First-principles data

FeB (space group #63), +6.75% shear strain between [100] and [001]; HSE (remark: doubtful: the cells may be in different spin or electronic states, so their differences needn't come from the stated change; without LO-TO splitting); ω_max(Γ) 907 cm-1
SnInNaF6 (space group #149); GGA-PBEsol; lowest zone-center optical phonon frequency (negative if imaginary) 51.16 cm-1
Al3PNSb (space group P3m1); GGA-PBEsol; volume per atom 19.0 A^3/atom
Rb3TeF (space group Pm-3m); r²SCAN; volume per atom 33.7 A^3/atom